- free-standing ZrO$_{2}$ slab (parent phase: non-polar orthorhombic Pbcn, orientation: (100), cation layers: 6), indexed with a = 5.0 Å, b = 5.6 Å, c = 5.2 Å, slab cell relaxed in plane, per-area values normalized to the as-cut area, no adsorbates: r2SCAN+rVV10 (remark: not checked against measurements; the Pbcn crystal isn't quite a minimum; the film left that phase as it relaxed, and what it became depends on the search) mean cation Bader charge in cation layer 1 (counted from the surface, mean of both faces) 2.58 e, mean cation Bader charge in cation layer 2 (counted from the surface, mean of both faces) 2.66 e, mean cation Bader charge in cation layer 3 (counted from the surface, mean of both faces) 2.67 e
- free-standing HfO$_{2}$ slab (parent phase: monoclinic P21/c, orientation: ($\bar{1}$11), cation layers: 6), surface loading of 2 H$_{2}$O for every 44 Å² of each face: r2SCAN+rVV10 (remark: not checked against measurements) mean cation Bader charge in cation layer 1 (counted from the surface, mean of both faces) 2.65 e, mean cation Bader charge in cation layer 2 (counted from the surface, mean of both faces) 2.66 e, mean cation Bader charge in cation layer 3 (counted from the surface, mean of both faces) 2.65 e